- amorphous Ga-Zn-O with Ga:Zn = 1:2, O atom (neighbours Ga at 1.82 Å (which has 3 O), Zn at 1.92 Å (4 O), Zn at 2.04 Å (5 O); 2.93 Å from the defect) at an O vacancy (charge +1; the missing O was bonded to 2 Ga and 2 Zn; nearest metals Zn at 1.7 Å, Ga at 1.8 Å, Ga at 2.2 Å, Zn at 2.9 Å and Ga at 3.6 Å): r2SCAN meta-GGA (remark: not checked against measurements; a learned potential made the glass; this form is never the stable one in HSE06) isotropic ¹⁷O hyperfine coupling -37.0 MHz, principal ¹⁷O hyperfine value (smallest in size) -23.0 MHz, principal ¹⁷O hyperfine value (middle in size) -23.2 MHz, principal ¹⁷O hyperfine value (largest in size) -64.7 MHz
- hexagonal ZnO (P63mc) in which Ga substitutes for 1.39% of the Zn (dopant concentration 5.9×10²⁰ cm⁻³), periodic array of neutral dopants, at the undoped r2SCAN lattice, no spin-orbit coupling: r2SCAN meta-GGA (remark: not checked against measurements) shift of the valence band edge on doping (aligned at the host's cores) -0.023 eV, spectral weight kept by the valence band edge 97 %, share of the valence band edge on Ga 0.0 %, shift of the conduction band edge on doping (aligned at the host's cores) -0.050 eV, spectral weight kept by the conduction band edge 99 %, share of the conduction band edge on Ga 1.2 %
- bare Mo(110) slab, C atom (bonded to H, C and S, and to 2 Mo of the surface) of intact adsorbed thiophene, coverage 0.89 per nm²: PBEsol ΔSCF on r²SCAN+rVV10 geometries (remark: not checked against measurements; at best metastable, as a reacted form is lower) core-level C 1s binding-energy shift (relative to C bonded to H, C and S in gaseous thiophene, after adding the adsorbate-free surface's work function) -1.08 eV
- SiF3-SnH3 + HO2⁻ reaction in aqueous solution (Si–Sn bond oxidation, SiGeSn cluster model), 3 further explicit waters, etchant at 1 mol/L, multistep oxidation: PBE0-D3(BJ)/SMD//B3LYP-D4 (remark: this method missed its lab check; the change with temperature is unreliable; B3LYP-D4 and ωB97M-V disagree, so the saddle may be misplaced) log10 of the Eyring rate per bond in s⁻¹ (80 °C, 1 mol/L of etchant) 6.4
- gas-phase dissociation SiHMe(OEt) → SiH(OEt) + CH3: ωB97M-V//ωB97X-D3(BJ) (remark: not checked against measurements) bond dissociation energy at 0 K 2.12 eV
- (CH3)2NNH2 adsorbate on an ε-TaN(10-11) slab with N termination: r²SCAN+rVV10//rev-vdW-DF2 (remark: the same calculation in rev-vdW-DF2 missed its lab check on binding energies) harmonic free energy of adsorption at 10 Pa (200 °C) -0.90 eV, harmonic free energy of adsorption at 10 Pa (300 °C) -0.62 eV, harmonic free energy of adsorption at 10 Pa (400 °C) -0.35 eV
- HCl adsorbed on α-quartz SiO2(10-10) with 7.6 vicinal silanols per nm², coverage 0.76 per nm², intact: r²SCAN+rVV10 deformation energy of the surface 0.18 eV, deformation energy of the adsorbate 0.05 eV, interaction energy of the deformed adsorbate and surface -0.63 eV, nonlocal dispersion term of the adsorption energy -0.10 eV, zero-point energy change on adsorption 0.06 eV, highest harmonic wavenumber of the adsorbate 2239 cm-1
- Bi adatom on free-standing graphene with a tetravacancy (one C and its three nearest neighbours removed), where it lands: r²SCAN+rVV10 Bader charge of Bi 0.93 e, Hirshfeld moment of Bi 0.12 μB, net spin moment 0 μB, shortest Bi-C distance 2.16 Å
- TiO2 (rutile phase, 8-f.u. supercell, 1 Ti replaced with Sn), (101) film clamped to the lattice of SnO2, space group P1, the ideal rutile cell's axes: r²SCAN+rVV10 (remark: not checked against measurements; for one orientation of the dopants) lattice constant a 4.746 Å, lattice constant b 4.747 Å, lattice constant c 2.963 Å, volume per formula unit 33.33 Å³, largest deviation of a cell angle from 90° 3.0 degrees
- amorphous In-Ga-Zn-O (In:Ga:Zn = 2:1:3), O atom (neighbours Zn at 1.94 Å (which has 4 O), In at 2.04 Å (5 O), In at 2.05 Å (5 O); 3.08 Å from the defect) at an O vacancy (charge 0; the missing O was bonded to 2 In and 1 Zn; nearest metals Zn at 1.7 Å, In at 1.9 Å, In at 2.1 Å, In at 3.3 Å and Zn at 3.5 Å): r2SCAN meta-GGA (remark: not checked against measurements; a learned potential made the glass; it may ionize in a larger cell; with the core hole its sign may differ) initial-state O 1s binding-energy shift (relative to its element's mean in the defect-free film) -0.97 eV, initial-state O 1s binding-energy shift (relative to the same atom without the defect) 0.20 eV
- ZnGaInO4 (P2/m), F_i, with its cations ordered, net spin 1 μB at charge 0 and 0 μB at charge -1: HSE06 hybrid DFT transition level above valence band (0/-1) 0.93 eV, transition level below conduction band (0/-1) 2.09 eV
- single-layer SnSe with the SnS-type structure, at +4% strain along the armchair axis with the other axis held, relaxed from a polar start: r2SCAN meta-GGA (remark: not checked against measurements) valence band maximum relative to the vacuum above -4.936 eV, conduction band minimum relative to the vacuum above -3.279 eV
- amorphous In-Ga-Zn-O (In:Ga:Zn = 5:1:3), Zn atom (bonded to 4 O; to 5 O without the defect; 2.50 Å from the defect) at an O vacancy (charge 0; the missing O was bonded to 2 In, 1 Ga and 1 Zn; nearest metals In at 1.6 Å, In at 2.0 Å, Zn at 2.5 Å, Ga at 2.8 Å and Zn at 3.6 Å): LAK on r²SCAN geometries (remark: such values missed their lab check; a learned potential made the glass; the sign means little, as η is near 1) quadrupole coupling C_Q of ⁶⁷Zn -20.1 MHz
- POF3 adsorbed on Rh(111): RPBE//rev-vdW-DF2 (remark: the same calculation in rev-vdW-DF2 missed its lab check; some starts fell apart, so it may be short-lived) adsorption energy (negative if bound) 0.48 eV, formation energy (against H2O(g), PH3(g), HF(g) and H2(g)) -0.75 eV
- (0001) surface of β-Si3N4 with NH2 and NH coverages of 6.0 and 6.0 nm⁻², C atom (in C7H14HfN3; bonded to 3 H and N; one of 2 alike) of the adsorbed product of the step N-Hf(C5H5)(NMe2)2* + N2H4 → N-Hf(C5H5)(NMe2)(NHNH2)* + HNMe2 (earlier: HfCp(NMe2)3 binds at N-H and loses NMe2 as HNMe2), coverage 0.67 per nm²: r²SCAN+rVV10 (remark: the product may have lower forms) shortest bond length C-H 1.09 Å, longest bond length C-H 1.10 Å, bond length C-N 1.45 Å, height above the adsorbate-free surface's top heavy atom 3.3 Å
- gaseous MoCl3(NEtMe), name: trichloro(ethylmethylamido)molybdenum: ωB97M-V//ωB97X-D3(BJ) Mo 4d share of the extra electron's orbital in the relaxed anion 70 %, Cl 3p share of the extra electron's orbital in the relaxed anion 25 %, root-mean-square radius of the extra electron's orbital in the relaxed anion 1.7 Å
- amorphous In-Ga-Zn oxide (In:Ga:Zn = 1:1:4), O atom (neighbours Ga at 1.88 Å (which has 3 O), Zn at 1.95 Å (4 O), Zn at 2.01 Å (4 O), In at 2.39 Å (5 O); 2.67 Å from the defect) at an O vacancy holding one H (charge -1; as H on metal; the missing O was bonded to 1 In, 1 Ga and 1 Zn; nearest metals Ga at 2.0 Å, In at 2.1 Å, Zn at 2.4 Å, In at 3.2 Å and Zn at 3.5 Å): HSE06 ΔSCF on r²SCAN geometries (remark: not checked against measurements; a learned potential made the glass; it may ionize in a larger cell; metals trap two of the electrons, and in HSE06 such forms are almost never as stable as charge +1; without the cell's charged background, about 0.2 eV higher per unit of positive charge) core-level O 1s binding-energy shift (relative to its element's mean in the defect-free film) -0.21 eV
- Ru2CsAs2 (I4/mmm), r2SCAN structure: r²SCAN + SOC + Boltzmann transport with a constant relaxation time (remark: the same calculation in r2SCAN missed its lab check on Hall coefficients for a constant mean free path; so anisotropic that a polycrystal's value can lie far from the mean) ordinary weak-field Hall coefficient at 295 K (negative if electron-like) (field along a) 2.81 ×10⁻¹⁰ m³/C, ordinary weak-field Hall coefficient at 295 K (negative if electron-like) (field along c) 3.24 ×10⁻¹⁰ m³/C, ordinary weak-field Hall coefficient at 295 K (negative if electron-like) (averaged over directions) 2.96 ×10⁻¹⁰ m³/C
- Ge-substituted Pca2₁ Hf0.5Zr0.5O2, 9.38% of cation sites, stress-free, one quasi-random Zr15Hf14Ge3O64 cell, uniform polarization reversal through the tetragonal structure: DFT (PBEsol) (remark: the same calculation in r2SCAN+rVV10 missed its lab check; real films switch at far lower fields) intrinsic coercive field from the path's steepest slope (forward) 9.4 MV/cm, intrinsic coercive field from the path's steepest slope (backward) 6.5 MV/cm
- the gas-phase abstraction TiI4 + CH3 → TiI3 + CH3I: r²SCAN-D4//ωB97X-D3(BJ) (remark: the same calculation in ωB97M-V missed its lab check on activation energies) activation enthalpy at 298 K (from separated reactants, doublet path) 37.7 kJ/mol
- bare Cu(111), reaction [C4H9S]* + Zr(NMe2)4 → NMe2* + [C4H9S]Zr(NMe2)3* (Zr(NMe2)4 = tetrakis(dimethylamido)zirconium) at a full inhibitor layer of butanethiol (bound by BuSH → C4H9S* + ½ H2; 6.1 per nm²), 1.48 nm² cell: optB88-vdW//r²SCAN+rVV10 (remark: not checked against measurements; a higher saddle may lie on the way; a surface atom is drawn up, over an unknown barrier; an inhibitor lifts off the surface, over an unknown barrier; from a constrained structure, not a true saddle) transition-state energy (relative to the separated reactants) 1.74 eV, activation barrier (from the adsorbed state) 2.42 eV
- bare Mo(110) versus amorphous Si3N4 with 4.3 NH2 and 4.3 NH per nm², initial uptake of MoCl5 after the inhibitor pyridine (100 Pa; a layer with a one-molecule gap in each cell wherever it stays), precursor at 10 Pa: transition-state theory on optB88-vdW//r²SCAN+rVV10 (no better than guessing on published processes) (remark: r2SCAN+rVV10 missed its lab check on sticking probabilities; first steps on ideal surfaces, not a film's selectivity; one patch of a glass that a learned potential made; the limits are for a further step that takes 1 s or no time; the slab has a lower form; this approach missed its lab check on selectivity; uptake on Mo(110) may be too high; uptake on Si3N4 may be too high) lower limit of log10 of the uptake rate on Mo(110) over that on Si3N4 (550 °C) -2.2, upper limit of log10 of the uptake rate on Mo(110) over that on Si3N4 (550 °C) 0.4
- adsorbate-free Co(0001) surface, ordered monolayer of the thiol C11H24OS (R-SH → RS* + ½ H2, R = 11-hydroxyundecyl), 3.81 molecules per nm², 1 per cell: optB88-vdW on rev-vdW-DF2 geometries (remark: not checked against measurements; noisy by about 0.05 eV) work function of the uncoated surface 5.23 eV
- dhcp La (P63/mmc): r2SCAN meta-GGA (remark: the structure isn't fully relaxed; the lattice has imaginary phonons at 295 K in one or more functionals) lattice constant a 3.784 Å, lattice constant c 12.056 Å [observed: a = 3.774, c = 12.171 Å (α, hexagonal)]
- B2 AuMg (Pm-3m), averaged over orientations, single crystal with fully diffuse surfaces: PBEsol + a Boltzmann size-effect model (remark: not checked against measurements; its bulk resistivity comes from a calculation that missed its lab check) square-wire resistivity at 295 K (5 nm wide) 23.1 μΩ cm, square-wire resistivity at 295 K (10 nm wide) 14.3 μΩ cm, square-wire resistivity at 295 K (20 nm wide) 9.81 μΩ cm, square-wire resistivity at 295 K (50 nm wide) 7.16 μΩ cm
- O-vacancy defect near the interface of an amorphous HfO2 film on amorphous InGa3Zn2O8, 5.0 Å into the amorphous InGa3Zn2O8 from interface 1, at a site bonded to 2 Ga + 1 Zn: HSE06 hybrid DFT (remark: one site in one model) net spin moment (charge state +2) 0.00 μB, shortest distance across the vacancy, Ga-Zn (charge state +2) 4.28 Å
- amorphous In-Ga-Zn-O (In:Ga:Zn = 1:1:2), Zn atom (bonded to 3 O; to 4 O without the defect; 2.99 Å from the defect) at interstitial H (charge -1; as a hydroxyl; nearest metals Zn at 2.4 Å, Ga at 2.6 Å, Ga at 2.7 Å, Zn at 3.0 Å and Ga at 3.0 Å): r2SCAN meta-GGA (remark: such values missed their lab check; a learned potential made the glass; metals trap two of the electrons, and in HSE06 such forms are almost never as stable as charge +1) quadrupole coupling C_Q of ⁶⁷Zn -13.1 MHz, field-gradient asymmetry η 0.49
- Y-doped polar orthorhombic Hf0.5Zr0.5O2 (Pca2₁) with Y on 6.25% of cation sites and charge-compensating vacancies on 1.56% of O sites, (111) film at +2% biaxial strain, one quasi-random Hf15Zr15Y2O63 cell, uniform polarization reversal with the polar and spacer layers swapping roles: DFT (PBEsol) (remark: the same calculation in r2SCAN+rVV10 missed its lab check; real films switch at far lower fields) intrinsic coercive field from the path's steepest slope (forward) 7.6 MV/cm, intrinsic coercive field from the path's steepest slope (backward) 5.7 MV/cm
- dissociation of adsorbed Si2H6 into adsorbed SiH3SiH2 and H on O-covered, Si-terminated tetragonal MoSi2(112) (7.3 O nm⁻²), 1.24 nm² cell: RPBE//rev-vdW-DF2 (remark: not checked against measurements; the surface itself rearranges; the layer rearranges into a lower form than its reference; the layer has a lower arrangement that the search missed; may include a further rebuilding of the surface) reaction energy (each species adsorbed separately) -0.84 eV
- a free-standing (100) film of 2 cation layers cut from polar orthorhombic (Pca21) ZrO2, polar axis c, with 2 H2O taken up on each face per 26 Å² cell: r²SCAN+rVV10 (remark: not checked against measurements) mean bond length of OH bound to 2 cations (at the surface) 2.22 Å, mean Bader charge of OH bound to 2 cations (at the surface) -0.70 e, mean bond length of H2O bound to 1 cation (at the surface) 2.34 Å, mean Bader charge of H2O bound to 1 cation (at the surface) 0.01 e
- aqueous reaction Si(NH2)2F-NHSiH3 + HF2⁻ (Si–N scission, SiN_x cluster model), 3 further explicit waters, etchant at 1 mol/L, an alternative to the lowest path found, associative path: ωB97M-V/SMD//B3LYP-D4 (remark: this method missed its lab check; ωB97M-V's Si-N barriers are far below those from measured etch rates) Gibbs energy barrier at 25 °C (largest rise from the reactants or any minimum reached first) 67.8 kJ/mol
- the reaction Co(iPr-dad)2(g) + 2 SiH2I2(g) → CoSi2(s) + 2 CH3CH(CH3)NCCHNC(CH3)CH3(g) + 4 H2(g) + 4 I(g), iPr-dad: 1,4-diisopropyl-1,4-diazabutadiene: r²SCAN+rVV10//rev-vdW-DF2 (remark: this method missed its lab check, putting depositions too far uphill) electronic reaction energy 9.88 eV, reaction free energy with each gas at 1 bar (200 °C) 5.07 eV, reaction free energy with each gas at 1 bar (300 °C) 4.18 eV, reaction free energy with each gas at 1 bar (400 °C) 3.29 eV